formula; symmetry; case; method; remark; result
an O vacancy with added 2 H near the interface of amorphous SiO2 on amorphous InGaZnO4 (model 2); -; 1.8 Å into the amorphous SiO2 from interface 2; r2SCAN meta-GGA; "one site in one model; the passivant doesn't stay bonded at the defect; its depth differs with its charge; not checked against measurements"; passivation reaction energy referenced to H2 molecules, with the Fermi level at mid-gap of amorphous InGaZnO4 (negative = exothermic) -1.67 eV
gaseous ZrI3⁺; -; singlet, cation of: zirconium triiodide; ωB97X-D3(BJ); -; "distance between the central Zr atom and a coordinating I atom 2.574 Å; θ_I-Zr-I 110 degrees"
In-Ga-Zn oxide (amorphous, 5:1:3 metal atomic ratio); -; O atom (bonded to 1 In and 3 Zn at 1.96 to 2.24 Å), melt-quench model no. 3, without defects; LAK on r²SCAN geometries; "such values missed their lab check; a learned potential made the glass"; ¹⁷O C_Q 3.11 MHz
C54 TiSi2; Fddd; Pd on Ti's site next to a vacancy of Ti, in the lowest form on its migration path; GGA-PBEsol; "a rival form or path lies close; not checked against measurements"; "minimum principal component of the elastic dipole tensor (positive = expansive) -9.4 eV; P2, elastic dipole tensor eigenvalue with P1 ≤ P2 ≤ P3 (positive for expansion) -4.2 eV; maximum eigenvalue of the elastic dipole tensor Pij (positive = expansive) -0.6 eV"
amorphous InGaZnO4 (cooled at 270 K/ps); -; "O atom (bonded to 3 In and 1 Ga; 2.86 Å from the defect) at an O vacancy holding two H (charge 0; as two H on metals; the missing O was bonded to 2 In and 1 Ga; nearest metals Ga at 1.8 Å, In at 2.3 Å, Zn at 2.8 Å, In at 2.9 Å and Zn at 3.5 Å)"; LAK on r²SCAN geometries; "such values missed their lab check; a learned potential made the glass; includes a lasting rearrangement of the glass"; ¹⁷O C_Q -1.67 MHz
interstitial O atom in the vicinity of the a-Al2O3/a-InGa3Zn2O8 interface; -; 1.6 Å inside a-InGa3Zn2O8 from interface 2, coordinated by 1 O (q = +2) or by 2 Ga and 1 Zn (q = -2); HSE06 hybrid DFT; one site in one model; "total spin magnetic moment (q = 0) 0.00 μB; shortest bond length of the O atom, to O, charge state 0 1.457 Å; IAO atomic charge of O for the defect in charge state 0 -0.63 e"
gas-phase ion-pair formation e⁻ + ZrCpMe3 → ZrMe3⁺ + Cp⁻ + e⁻; -; -; ωB97M-V//ωB97X-D3(BJ); not checked against measurements; thermochemical threshold Eth(0 K) 8.99 eV
clean W(110) vs. amorphous SiO2 with 4.1 OH/nm²; -; "initial uptake of (cyclopentadienyl)tris(dimethylamido)hafnium after the inhibitor trichloro(propyl)silane (100 Pa; a full layer wherever it stays), at 10 Pa precursor"; transition-state theory on optB88-vdW//r²SCAN+rVV10 (no better than guessing on published processes); "r2SCAN+rVV10 missed its lab check on sticking probabilities; first steps on ideal surfaces, not a film's selectivity; one patch of a glass that a learned potential made; the slab has a lower form; this approach missed its lab check on selectivity; uptake on W(110) is rough"; "log10 of the W(110)/SiO2 uptake rate ratio at 150 °C -4.2; log10 of the W(110)/SiO2 uptake rate ratio at 250 °C -5.5"
an isolated pair of neutral P and Rb atoms; -; lowest electronic state found, relative to the separate atoms; scalar-relativistic LDA; not checked against measurements; "interaction energy at a separation of 0.5 Å 1121.5 eV; interaction energy at a separation of 0.6 Å 630.2 eV; interaction energy at a separation of 0.7 Å 383.7 eV; interaction energy at a separation of 0.8 Å 250.7 eV; interaction energy at a separation of 0.9 Å 170.2 eV; interaction energy at a separation of 1 Å 114.7 eV"
the gas-phase reaction SiF3(StBu) → SiF3 + StBu; -; -; PBE0-D3(BJ); -; "d(Si-S) to the leaving ligand in the reactant 2.079 Å; total Wiberg-Mayer bond order to the dissociating ligand 1.03; relaxed force constant (1/compliance constant) of the scissile bond 290 N/m; net Bader charge on the leaving group in the reactant -0.64 e; ΔE_elec for dissociation into unrelaxed fragments 397 kJ/mol"
diamond cubic Si; Fd-3m, #227; (Au_Si + F_i) complex, net spin moment: 2 μB for charge 0, 1 μB for charge -1; HISS; "it has rearranged away from the named sites; the spin is unsure; one vibration describes it poorly; such values missed their lab check"; "Huang–Rhys factor on the q = 0 potential energy surface, starting from the q = -1 structure 25; effective phonon energy ħΩ in charge state 0, along the 0/-1 configuration coordinate 10 meV; Huang–Rhys factor on the q = -1 potential energy surface, starting from the q = 0 structure 22; effective phonon energy ħΩ in charge state -1, along the 0/-1 configuration coordinate 9 meV; emission bandwidth at 0 K for electron capture by a center of charge 0 0.06 eV; PL FWHM (0 K, hole capture, initial charge -1) 0.07 eV"
interstitial O in amorphous In-Ga oxide (In:Ga = 1:1); -; at a site where it rests at charge 0 as a peroxide ion, with O bonded to Ga at 1.91 Å, In at 2.34 Å, and O bonded to In at 2.13 Å, In at 2.28 Å; HISS; "a learned potential made the glass; not checked against measurements, and a related check on crystals missed; one site in one model; includes a lasting rearrangement of the glass"; "trap depth Ec − Et (0/2-) 1.68 eV; trap level Et − Ev (0/2-) 2.11 eV"
gadolinium- and gallium-doped Pca2_1 Hf0.5Zr0.5O2 with the two dopants on 6.25% and 6.25% of the cation sites respectively and 3.12% of the O sites vacant for charge compensation; -; unstressed, disorder represented by a single Hf14Zr14Gd2Ga2O62 quasirandom cell; r2SCAN meta-GGA; not checked against measurements; "bulk modulus (Voigt–Reuss–Hill average) 201 GPa; arithmetic mean of the Voigt and Reuss shear moduli 92 GPa"
In-Ga-Zn oxide (amorphous, 2:3:1 metal atomic ratio); -; "Ga atom (bonded to 4 O; 3.46 Å from the defect) at an O vacancy (charge +2; the missing O was bonded to 1 In, 2 Ga and 1 Zn; nearest metals Ga at 1.9 Å, Ga at 2.2 Å, Zn at 2.3 Å, In at 2.7 Å and Ga at 3.0 Å)"; LAK on r²SCAN geometries; "such values missed their lab check; a learned potential made the glass"; ⁷¹Ga QCC (C_Q) -11.1 MHz
single Mo adatom on a pseudomorphic Mo overlayer one atomic layer thick on Ta(110); -; -; transition-state theory on r²SCAN+rVV10; "not checked against measurements; the added element's arrangement is assumed; the prefactor is assumed, and may be tenfold off"; "exchange rate per path with a surface atom at 25 °C 4.9e-11 s⁻¹; exchange rate per path with a surface atom at 100 °C 1.6e-06 s⁻¹; exchange rate per path with a surface atom at 250 °C 0.23 s⁻¹; exchange rate per path with a surface atom at 400 °C 160 s⁻¹"
pristine rhodium (111) substrate; -; O atom (bonded to S, and to Rh of the surface) of intact adsorbed SOCl2, areal coverage of 1.01 per square nanometer; RPBE ΔSCF on r²SCAN+rVV10 geometries; "not checked against measurements; at best metastable, as a reacted form is lower"; ΔBE(O 1s) vs. O bonded to S in SOCl2(g) (adsorbate-free surface work function Φ added) -3.12 eV
A15 Mo3Ir; -; geometry optimized at the r²SCAN level; r²SCAN with spin–orbit coupling; the lattice has imaginary phonons at 295 K in one or more functionals; vF (Fermi-surface average) 3.27 ×10⁵ m/s
reaction CHCHCHCHC* + O* → CCHCHCHC* + OH* on the Ir(111) surface; -; -; RPBE//rev-vdW-DF2; a much lower path may exist; activation energy relative to the separately adsorbed reactants 1.41 eV
In-Ga-Zn oxide (amorphous, 4:2:3 metal atomic ratio); -; "In atom (bonded to 4 O; to 5 O without the defect; 2.89 Å from the defect) at an O vacancy (charge 0; the missing O was bonded to 1 In, 1 Ga and 2 Zn; nearest metals Ga at 1.7 Å, Zn at 1.9 Å, Zn at 2.0 Å, In at 2.9 Å and Ga at 3.2 Å)"; HSE06 on r²SCAN geometries; "such values missed their lab check, which had only other elements; a learned potential made the glass"; QCC C_Q for In-115 400 MHz
NH3 adsorbed on bare bixbyite Y2O3(111); -; coverage 0.52 per nm², intact; RPBE-D3//r²SCAN+rVV10; -; adsorption energy (negative if bound) -0.84 eV
bare Si0.5Ge0.5(100), with buckled dimers (p(2×2)); -; "N atom (in C4H12NSi; bonded to 2 C and Si, and to Si of the surface) of reacted SiMe2(NMe2)2 (split into C4H12NSi (on Ge and Si) and C2H6N (on Si)), coverage 0.82 per nm²"; r²SCAN+rVV10; "one random arrangement of the alloy; other products may be lower"; "length of the N–C bond 1.49 Å; length of the N–Si bond 1.94 Å; nitrogen–silicon bond distance to the surface 1.96 Å; height h above the top non-H atom of the adsorbate-free slab 1.1 Å"
bare Ru(0001); -; "reaction Ru(dmbd)(CO)3 → Ru(dmbd)(CO)3* (between the inhibitors; Ru(dmbd)(CO)3 = tricarbonyl(2,3-dimethylbutadiene)ruthenium) at a full inhibitor layer of ethanol (bound by EtOH → C2H5O* + ½ H2; 5.7 per nm²), less one molecule per cell,, 1.57 nm² cell, gas at 10 Pa"; transition-state theory on rev-vdW-DF2//r²SCAN+rVV10; "not checked against measurements; from a constrained structure, not a true saddle; other bonds change too; the inhibitors move aside, over an unknown barrier; the top may be a constrained point on the way into the layer; with estimated vibrations"; "log10 of the net rate per site in s⁻¹ at 150 °C, ignoring competing reactions -20.3; log10 of the net rate per site in s⁻¹ at 250 °C, ignoring competing reactions -16.9; log10 of the net rate per site in s⁻¹ at 350 °C, ignoring competing reactions -14.5"
gaseous nPrOH⁺; -; doublet, cation of: 1-propanol; ωB97X-D3(BJ); -; "shortest bond distance r(C–H) 1.089 Å; length of the longest C–H bond 1.103 Å; length of the shortest C-C bond 1.482 Å; bond length r_max(C–C) 1.849 Å; length of the C–O bond 1.317 Å; length of the O–H bond 0.973 Å"
reaction MoH2Cp2* + O* → MoH2(Cp)* + cyclo[CH(O)CHCHCHCH]* on Mo(110); -; -; RPBE//rev-vdW-DF2; this method puts whole depositions too far uphill; ΔE of reaction with adsorbates at infinite separation -0.50 eV
the reaction SiH3OCH3* → CH3O* + SiH3* on Si-terminated NbSi2(10-12); -; -; optB88-vdW//rev-vdW-DF2; "the same calculation in rev-vdW-DF2 missed its lab check; the barrier may be too low, as DFT didn't follow the whole path"; "ETS − EIS, with the adsorbed reactant as initial state 0.23 eV; saddle-point energy with respect to the gaseous reactant -0.77 eV"
corundum (Al2O3); -; interstitial S diffusion, path: the lowest for long-range travel, charge -2; HSE06 hybrid DFT; not checked against measurements; activation energy for migration 2.32 eV
gas-phase reaction Ge(NH2)2(NMe2)2 → Ge(NH2)2(NMe2) + NMe2; -; -; PBE0-D3(BJ); not checked against measurements; "enthalpy of bond dissociation at 298 K 288.1 kJ/mol; reaction entropy at 298 K and 1 bar 206 J/(mol K)"
near-interface C dangling bond with three Si neighbours in SiO2 on the polar 4H-SiC surfaces; -; 0.8 Å into the 4H-SiC from interface 2, the C face, (000-1), of 4H-SiC against SiO2, total charge -1, reaction: C-H + H in a bond of the channel → bare C + H2; HSE06 + transition-state theory with a kT/h prefactor; "one path at one site in one model; this method missed its lab check"; "log10 of the ZPE-corrected forward rate constant in s⁻¹ at 125 °C 1.1; log10 of the ZPE-corrected forward rate constant in s⁻¹ at 400 °C 6.1; log10(k_reverse [s⁻¹]) at 125 °C, incl. ZPE 2.8; log10(k_reverse [s⁻¹]) at 400 °C, incl. ZPE 7.2"
cubic Cu; Fm-3m, #225; freestanding (100) thin film (t = 3.04 nm), 17-atomic-layer-thick film; PBEsol on rescaled r²SCAN geometries; not checked against measurements; "excess energy with respect to bulk at 0 K 0.083 eV/atom; excess energy normalized by the nominal surface area at 0 K 1.78 J m-2"
slab model of the orthorhombic Pca21 Hf0.5Zr0.5O2 (001) surface (free-standing, 6 cation layers); -; polar axis c, Hf and Zr in alternate planes, with 1 × (O added as a peroxide) on each face per 26 Å² cell, faces named by its polarization as cut; r²SCAN+rVV10; "not checked against measurements; the film left that phase as it relaxed, and what it became depends on the search"; "mean bond length of peroxide O bound to 2 cations (at the polarization's negative face) 2.20 Å; mean Bader charge of peroxide O bound to 2 cations (at the polarization's negative face) -0.69 e"
Ga2O3 (amorphous); -; Ga atom (bonded to 6 O at 1.88 to 2.04 Å), melt-quench model no. 4, without defects; r2SCAN meta-GGA; "such values missed their lab check; a learned potential made the glass"; "⁷¹Ga QCC (C_Q) -13.0 MHz; asymmetry parameter of the nuclear quadrupole interaction 0.05"
gaseous TeBr4; -; name: tellurium tetrabromide; CCSD(T)//ωB97X-D3(BJ); not checked against measurements; "first vertical ionization energy 9.48 eV; adiabatic ionisation energy 9.23 eV; electron affinity at the fixed neutral geometry 2.03 eV; electron affinity E(optimized neutral) − E(optimized anion) 3.45 eV; first VDE of the corresponding monoanion 4.21 eV"